Crystal  Symmetry  Theory  Energy of formation [eV/atom]
W<sub>3</sub>GeSi<sub>5</sub>  Cm, No. 8  rev-vdW-DF2  -0.24